Computed values

crystal & symmetry & theory & remark & formation energy [eV per atom] \\
\hline
Ca₂ScRuO₆ & Fm3̄m & hybrid DFT (HSE06) & not the ground state & -2.48 \\
SrCdSn & P63mc & DFT (r2SCAN) & - & -0.63 \\
Ga$_2$Al$_2$P$_3$As & P3m1 & DFT (r2SCAN) & - & -0.60 \\
Al$_3$Ga$_2$As$_5$ & Imm2 & DFT-PBEsol & - & -0.39 \\
IrRhAl2 & Fm-3m & DFT-PBEsol & - & -1.01 \\
AuIrSe$_2$ & R$\bar{3}$m & DFT (LDA) & - & 0.07 \\
KNaCdSn & F$\bar{4}$3m & DFT (r2SCAN) & - & -0.20 \\
Cs$_2$CaI$_4$ & I4/mmm & hybrid DFT (HSE06) & doubtful: it includes the strain energy of another functional's geometry & -1.81 \\
AuAg$_2$Sn & P4/mmm & hybrid DFT (HSE06) & - & -0.04 \\
PdNiGeSi & Pmc2$_1$ & r2SCAN+rVV10 & - & -0.40 \\
ZnAlPSe & R3m & PET-OMAD-S (machine-learned potential) & - & -0.62 \\
Cu$_2$B$_2$SSe$_3$ & C2 & optPBE-vdW & - & -0.19 \\